Computed values

## the gas-phase ion-pair formation e⁻ + MoCl2(PMe3)2 → MoCl(PMe3)2⁺ + Cl⁻ + e⁻
B2GP-PLYP-D3(BJ)//ωB97X-D3(BJ) results
remark: not checked against measurements; a ground state's spin is unsure
minimum energy thermochemically required for the reaction at 0 K: 6.25 eV

## amorphous Si$_{3}$N$_{4}$ with NH$_{2}$ and NH surface densities of 4.3 and 4.3 nm⁻², respectively, surface Si atom (bonded to 3 N, and to N of the adsorbate; 1.3 Å below the adsorbate-free surface's top heavy atom) beside intact adsorbed Mo(NMe2)4, adsorption density 0.86 nm⁻²
r2SCAN ΔSCF on r2SCAN+rVV10 geometries results
remark: its lab check passed, but had no case like this; one small patch, and a learned potential made the glass; the surface is metastable, as it has a lower form; partly dissociated, with a bond stretched by over 18%; a bond of the surface opens
binding energy E$_{b}$ of the silicon 2p3/2 level with respect to the vacuum level of the surface without adsorbates (calibrated to one measured line): 106.00 eV
E$_{B}$(Si 2p3/2) − E$_{B}$(substrate Si 2p3/2): 0.77 eV
initial-state term of ΔE$_{B}$(Si 2p3/2) relative to the substrate line: 0.74 eV
final-state contribution to the Si 2p3/2 core-level shift relative to the substrate peak: 0.03 eV

## non-crystalline SiO$_{2}$ with 4.1 surface OH groups per square nanometer, (cyclopentadienyl)tris(dimethylamido)hafnium adsorbed on a full inhibitor layer of acetic acid (bound by AcOH + OH* → C2H3O2* + H2O; 3.4 per nm²), A = 1.45 nm² per cell
transition-state theory on optB88-vdW//r2SCAN+rVV10 results
remark: not checked against measurements; one patch of a glass that a learned potential made; the slab has a lower form; with estimated vibrations
Arrhenius desorption activation energy of the intact molecule at 250 °C: 0.91 eV
log10 of the molecular desorption rate constant in s⁻¹ at 150 °C: 8.2
log10 of the molecular desorption rate constant in s⁻¹ at 250 °C: 10.3
log10 of the molecular desorption rate constant in s⁻¹ at 350 °C: 11.7

## amorphous-phase Ga$_{2}$O$_{3}$, Ga atom (bonded to 5 O; 2.88 Å from the defect) at an O vacancy holding one H (charge +1; as H on metal; the missing O was bonded to 3 Ga; nearest metals Ga at 1.8 Å, Ga at 2.0 Å, Ga at 2.9 Å, Ga at 3.0 Å and Ga at 3.4 Å)
LAK on r2SCAN geometries results
remark: such values missed their lab check; a learned potential made the glass
⁷¹Ga QCC (C_Q): 13.8 MHz

## the reaction Ni(CH2CHCH2)* + H* → Ni* + CH3CHCH2* on Al/Ni-terminated NiAl(110)
optB88-vdW//rev-vdW-DF2 results
remark: the same calculation in rev-vdW-DF2 missed its lab check; the saddle is only one stage's, and another may be higher; DFT didn't follow the whole path
reaction barrier referenced to the separately adsorbed reactants: 1.09 eV

## SiO$_{2}$ on strain-relaxed Si$_{0.75}$Ge$_{0.25}$(001), Si atom (bonded to 4 O at 1.61 to 1.64 Å; 1.4 Å into the amorphous SiO2 from the interface) in a stack
HSE06 ΔSCF results
remark: atoms' shifts narrowly missed their lab check; one small model of the interface; the alloy is an ordered stand-in; the frozen core made Si's shifts 12% too large in test molecules; includes this model's interface dipole
Si 2p chemical shift from the average binding energy in the bulk-like region of the Si$_{0.75}$Ge$_{0.25}$: 3.44 eV

## 4H-silicon carbide (P6$_{3}$mc), fluorine–boron defect pair (F$_{\mathrm{i}}$–B$_{\mathrm{C}}$), most stable configuration of each charge state
r2SCAN results
remark: not checked against measurements
relaxation volume ΔV$_{rel}$ of the +2 charge state, Fermi energy at the valence band edge: 13.6 Å^3
trace of the relaxation volume tensor for q = +2, E$_{F}$ at the CBM: 14.3 Å^3
sensitivity of the defect formation energy to biaxial tensile strain in the (001) plane, charge state +2, electron chemical potential at the VBM: -506 meV/%
strain derivative of the defect formation energy for uniaxial stress along [100] (tensile strain positive), charge state +2, E$_{F}$ at the VBM, minimum over defect orientations: -222 meV/%
formation energy change per unit tensile strain under [100] uniaxial stress, highest value over orientations, q = +2, E$_{F}$ at the valence band maximum: -163 meV/%

## gaseous Ge2, name: digermanium
binary-encounter-Bethe (BEB) theory on Hartree-Fock orbitals with an ωB97M-V threshold results
remark: not checked against measurements
total ionization cross section at an incident electron energy of 8 eV: 0.165 Å²
total ionization cross section at an incident electron energy of 10 eV: 1.83 Å²
total ionization cross section at an incident electron energy of 12 eV: 3.31 Å²
total ionization cross section at an incident electron energy of 15 eV: 5.08 Å²
total ionization cross section at an incident electron energy of 20 eV: 7.15 Å²
total ionization cross section at an incident electron energy of 30 eV: 9.07 Å²

## clean Ru(0001) surface, tetrakis(dimethylamido)hafnium adsorbed on a full inhibitor layer of 1-hexyne (bound by BuCCH → C6H9* + ½ H2; 6.3 per nm²), A = 1.57 nm² per cell
r2SCAN+rVV10 results
nearest-neighbour distance from the molecule's Hf to inhibitor H: 3.42 Å
vertical position of the precursor's Hf atom relative to the topmost non-hydrogen atom of the unperturbed layer, positive above: 4.1 Å
net QTAIM (Bader) charge of the adsorbed species: 0.01 e

## clean Si(001)-2×1, band of the Si-H stretch of SiH bonded to three Si (one mode per cell) at the reacting site after the step SiHCl3(g) → SiCl3* + H* (at the two atoms of one dimer (bare Si and bare Si)), 2.4 nm² cell
rev-vdW-DF2 results
remark: the product may have lower forms
band position (harmonic approximation): 2087 cm-1

## the gas-phase reaction Hf(CH3O)3Cp + Si(NH2)4 → Hf(NHSi(NH2)3)(CH3O)2Cp + CH3OH, second reactant: a molecular model of an amino group; surface modeled: silicon nitride
ωB97X-D3(BJ) results
length of the reacting Hf–O bond in the first reactant: 1.94 Å
Mayer bond order (MBO) of the reactive Hf–O bond in the first reactant: 1.02
Hirshfeld partial charge on the Hf atom of the first reactant: 0.73 e
H–N interatomic distance for the bond undergoing reaction in the second reactant: 1.01 Å
Mayer bond order of the reacting H-N bond in the second reactant: 0.95

## L10 PtZn
r2SCAN+rVV10//rev-vdW-DF2 results
remark: not checked against measurements
harmonic formation free energy at 200 °C: -0.611 eV per atom
harmonic formation free energy at 300 °C: -0.607 eV per atom
harmonic formation free energy at 400 °C: -0.604 eV per atom

## the gas-phase reaction Ge(SiH3)4 → Ge(SiH3)3 + SiH3
PBE0-D3(BJ) results
Ge-Si bond length to the leaving ligand in the reactant: 2.371 Å
total Wiberg-Mayer bond order to the leaving ligand: 0.98
relaxed stretching force constant of the bond being broken: 154 N/m
sum of Bader atomic charges over the leaving ligand in the reactant: 0.16 e
electronic bond dissociation energy without fragment relaxation: 298 kJ/mol

## Cl in place of one Co atom 4.1 Å below the Al/Co-terminated CoAl(110) surface
rev-vdW-DF2 results
remark: this method missed its lab check on pure metals
substitution energy with Cl referenced to HCl(g) − ½ H$_{2}$(g) and Co to ferromagnetic bulk Co: 4.78 eV

## reaction cyclo[C(CH2CH3)CH2CH2CHCH]* → EtCpH* + H* on Si-terminated IrSi(011) (axes b < a < c), EtCpH: 1-ethylcyclopentadiene
rev-vdW-DF2 results
remark: this method missed its lab check
forward activation barrier from the adsorbed reactant: 1.09 eV

## Si$_{0.5}$Ge$_{0.5}$(100)-(2×1) slab with every dimer atom bonded to a single H, etch step (*Ge)2(*SiH)GeF + HF(g) + H2O(g) → (*Ge)(*SiH)GeF2 + *GeH + H2O(g) (HF breaking the Ge-Ge back bond, with H2O as the proton's relay), surface area of 1.22 nm² per cell
r2SCAN+rVV10 results
remark: not checked against measurements; one random arrangement of the alloy
combined adsorption energy of the two reactant molecules before reaction (negative = exothermic): -1.06 eV
ΔE (separated reactants → separated products): -0.07 eV
reaction energy before product desorption, relative to the separated reactants: -0.54 eV
desorption energy of the volatile product: 0.47 eV